Simulation summary

r2SCAN run on amorphous-phase InGaZnO4, O atom (bonded to 3 In and 1 Ga; 3.23 Å from the defect) at an O vacancy holding one H (charge -1; as H on metal; the missing O was bonded to 1 In, 1 Ga and 1 Zn; nearest metals In at 1.9 Å, Ga at 2.1 Å, Zn at 2.1 Å, Ga at 2.8 Å and Ga at 3.2 Å) (remark: not checked against measurements; a learned potential made the glass; it may ionize in a larger cell; metals trap two of the electrons, and in HSE06 such forms are almost never as stable as charge +1; without the cell's charged background, about 0.2 eV higher per unit of positive charge; with the core hole its sign may differ) finished: initial-state contribution to the O 1s binding energy shift from the average over O atoms in the defect-free film = 0.58 eV, change in the atom's initial-state O 1s binding energy on introducing the defect = 0.33 eV
r2SCAN+rVV10 run on OsCp2 adsorbed on α-cristobalite SiO2(101) with 4.9 single silanols per nm², coverage 0.61 per nm², intact finished: Q_Bader(adsorbate), net = 0.07 e, vacuum level shift upon adsorption = -0.48 eV